First-principles data

Within r2SCAN meta-GGA, a Zn atom (bonded to 4 O; to 5 O without the defect; 2.04 Å from the defect) at an O vacancy with one H 3.9 Å away (charge -1; as H on metal; the missing O was bonded to 1 Ga and 3 Zn; the metals nearest to the vacant site are Zn at 1.5 Å, Zn at 1.6 Å, Zn at 1.8 Å, Zn at 2.0 Å and Zn at 3.3 Å) in amorphous Ga-Zn oxide (Ga:Zn = 1:2) (remark: not checked against measurements; a learned potential made the glass; metals trap two of the electrons, and in HSE06 such forms are almost never as stable as charge +1; without the cell's charged background, about 0.2 eV higher per unit of positive charge; with the core hole its sign may differ) is found to have an initial-state ΔBE(Zn 1s) vs. the Zn mean in the defect-free film of 0.23 eV and a defect-induced initial-state shift in the Zn 1s binding energy of the same atom of 0.76 eV.

Within r2SCAN meta-GGA, a Zn atom (bonded to 4 O; 3.50 Å from the defect) at an O vacancy holding one H (charge -1; as H on metal; the missing O was bonded to 1 Ga and 3 Zn; nearest metals Zn at 1.5 Å, Ga at 1.7 Å, Zn at 2.0 Å, Zn at 2.3 Å and Ga at 3.4 Å) in amorphous In-Ga-Zn oxide (In:Ga:Zn = 1:3:6) (remark: not checked against measurements; a learned potential made the glass; metals trap two of the electrons, and in HSE06 such forms are almost never as stable as charge +1; without the cell's charged background, about 0.2 eV higher per unit of positive charge; with the core hole its sign may differ) is found to have an initial-state ΔBE(Zn 1s) vs. the Zn mean in the defect-free film of 0.17 eV and a defect-induced initial-state shift in the Zn 1s binding energy of the same atom of -0.08 eV.

Within r2SCAN meta-GGA, a Zn atom (bonded to 4 O; to 5 O without the defect; 2.60 Å from the defect) at interstitial H (charge +1; as a hydroxyl; nearest metals In at 2.5 Å, In at 2.6 Å, Zn at 2.6 Å, In at 2.7 Å and Zn at 2.7 Å) in amorphous In-Ga-Zn oxide (In:Ga:Zn = 5:1:3) (remark: not checked against measurements; a learned potential made the glass; without the cell's charged background, about 0.2 eV higher per unit of positive charge; with the core hole its sign may differ) is found to have an initial-state ΔBE(Zn 1s) vs. the Zn mean in the defect-free film of 0.07 eV and a defect-induced initial-state shift in the Zn 1s binding energy of the same atom of 0.06 eV.

Within r2SCAN meta-GGA, a Zn atom (bonded to 4 O; 3.09 Å from the defect) at interstitial H (charge +1; as a hydroxyl; nearest metals Zn at 2.2 Å, Zn at 2.3 Å, Zn at 2.5 Å, Zn at 2.8 Å and Zn at 2.9 Å) in amorphous indium-zinc oxide (1:5 In:Zn) (remark: not checked against measurements; a learned potential made the glass; without the cell's charged background, about 0.2 eV higher per unit of positive charge; with the core hole its sign may differ) is found to have an initial-state ΔBE(Zn 1s) vs. the Zn mean in the defect-free film of -0.20 eV and a defect-induced initial-state shift in the Zn 1s binding energy of the same atom of -0.08 eV.

A Zn atom (bonded to 5 O; 2.84 Å from the defect) at interstitial H (charge -1; as a hydroxyl; nearest metals Zn at 2.4 Å, Zn at 2.4 Å, Zn at 2.4 Å, Ga at 2.6 Å and In at 2.7 Å) in In-Ga-Zn oxide (amorphous, 5:1:6 metal atomic ratio) was studied in r2SCAN meta-GGA (remark: not checked against measurements; a learned potential made the glass; it may ionize in a larger cell; metals trap two of the electrons, and in HSE06 such forms are almost never as stable as charge +1; includes a lasting rearrangement of the glass; without the cell's charged background, about 0.2 eV higher per unit of positive charge; with the core hole its sign may differ), where its initial-state ΔBE(Zn 1s) vs. the Zn mean in the defect-free film equals 0.28 eV and its defect-induced initial-state shift in the Zn 1s binding energy of the same atom equals 0.25 eV.

A Zn atom (bonded to 4 O; 1.75 Å from the defect) at an O vacancy with one H 4.2 Å away (charge -1; as H on metal; the missing O was bonded to 2 In and 2 Ga; the metals nearest to the vacant site are In at 1.6 Å, Zn at 1.8 Å, Ga at 1.9 Å, Ga at 3.1 Å and Ga at 3.6 Å) in In-Ga-Zn oxide (amorphous, 2:3:1 metal atomic ratio) was studied in r2SCAN meta-GGA (remark: not checked against measurements; a learned potential made the glass; it may ionize in a larger cell; metals trap two of the electrons, and in HSE06 such forms are almost never as stable as charge +1; without the cell's charged background, about 0.2 eV higher per unit of positive charge; with the core hole its sign may differ), where its initial-state ΔBE(Zn 1s) vs. the Zn mean in the defect-free film equals 0.26 eV and its defect-induced initial-state shift in the Zn 1s binding energy of the same atom equals 0.40 eV.

Within r2SCAN meta-GGA, a Zn atom (bonded to 4 O; to 3 O without the defect; 3.83 Å from the defect) at interstitial H (charge +1; as a hydroxyl; nearest metals Ga at 2.3 Å, Ga at 2.4 Å, Ga at 2.6 Å, Zn at 2.6 Å and Zn at 3.0 Å) in amorphous gallium-zinc oxide (2:1 Ga:Zn) (remark: not checked against measurements; a learned potential made the glass; without the cell's charged background, about 0.2 eV higher per unit of positive charge; with the core hole its sign may differ) is found to have an initial-state ΔBE(Zn 1s) vs. the Zn mean in the defect-free film of 0.21 eV and a defect-induced initial-state shift in the Zn 1s binding energy of the same atom of -0.37 eV.

Within r2SCAN meta-GGA, a Zn atom (bonded to 4 O; 3.65 Å from the defect) at interstitial H (charge -1; as H on metal; nearest metals Zn at 1.6 Å, Zn at 1.8 Å, Zn at 3.0 Å, Zn at 3.6 Å and Ga at 3.7 Å) in In-Ga-Zn oxide (amorphous, 3:1:2 metal atomic ratio) (remark: not checked against measurements; a learned potential made the glass; usually not the lowest form at this charge; includes a lasting rearrangement of the glass; without the cell's charged background, about 0.2 eV higher per unit of positive charge; with the core hole its sign may differ) is found to have an initial-state ΔBE(Zn 1s) vs. the Zn mean in the defect-free film of -0.01 eV and a defect-induced initial-state shift in the Zn 1s binding energy of the same atom of 0.06 eV.

Within r2SCAN meta-GGA, a Zn atom (neighbours O at 1.95, 1.95, 2.00 and 2.10 Å; nearest metal Zn at 2.86 Å; 2.65 Å from the defect) at an O vacancy (charge +2; the missing O was bonded to 2 In and 1 Zn; nearest metals In at 2.4 Å, In at 2.4 Å, Zn at 2.7 Å, Zn at 3.0 Å and Zn at 3.4 Å) in amorphous indium-zinc oxide (1:3 In:Zn) (remark: not checked against measurements; a learned potential made the glass; without the cell's charged background, about 0.2 eV higher per unit of positive charge; with the core hole its sign may differ) is found to have an initial-state ΔBE(Zn 1s) vs. the Zn mean in the defect-free film of 0.16 eV and a defect-induced initial-state shift in the Zn 1s binding energy of the same atom of 0.39 eV.

A Zn atom (bonded to 4 O; 3.85 Å from the defect) at an O vacancy (charge 0; the missing O was bonded to 4 In; nearest metals In at 1.7 Å, In at 2.4 Å, In at 2.5 Å, In at 2.8 Å and Zn at 3.7 Å) in amorphous indium-zinc oxide (2:1 In:Zn) was studied in r2SCAN meta-GGA (remark: not checked against measurements; a learned potential made the glass; includes a lasting rearrangement of the glass; with the core hole its sign may differ), where its initial-state ΔBE(Zn 1s) vs. the Zn mean in the defect-free film equals -0.41 eV and its defect-induced initial-state shift in the Zn 1s binding energy of the same atom equals 0.06 eV.

A Zn atom (bonded to 4 O; to 5 O without the defect; 3.33 Å from the defect) at interstitial H (charge -1; as H on metal; nearest metals In at 1.8 Å, In at 2.0 Å, Ga at 3.2 Å, Zn at 3.3 Å and Ga at 3.5 Å) in In-Ga-Zn oxide (amorphous, 3:1:1 metal atomic ratio) was studied in r2SCAN meta-GGA (remark: not checked against measurements; a learned potential made the glass; usually not the lowest form at this charge; without the cell's charged background, about 0.2 eV higher per unit of positive charge; with the core hole its sign may differ), where its initial-state ΔBE(Zn 1s) vs. the Zn mean in the defect-free film equals -0.22 eV and its defect-induced initial-state shift in the Zn 1s binding energy of the same atom equals 0.04 eV.

A Zn atom (neighbours O at 1.95, 1.98 and 1.99 Å; H at 1.67 Å; nearest metal Zn at 3.00 Å; 1.67 Å from the defect) at an O vacancy holding one H (charge +1; as H on metal; the missing O was bonded to 1 In and 3 Zn; nearest metals Zn at 1.9 Å, Zn at 2.0 Å, In at 2.3 Å, Zn at 2.6 Å and Zn at 3.4 Å) in amorphous indium-zinc oxide (1:2 In:Zn) was studied in r2SCAN meta-GGA (remark: not checked against measurements; a learned potential made the glass; without the cell's charged background, about 0.2 eV higher per unit of positive charge; with the core hole its sign may differ), where its initial-state ΔBE(Zn 1s) vs. the Zn mean in the defect-free film equals 0.58 eV and its defect-induced initial-state shift in the Zn 1s binding energy of the same atom equals 0.72 eV.